According to r2SCAN, orthorhombic ZrNi5P2 (space group Immm) has a 450 nm reflectance of 41 %, a 550 nm reflectance of 50 %, a 633 nm reflectance of 55 % and a 650 nm reflectance of 55 %.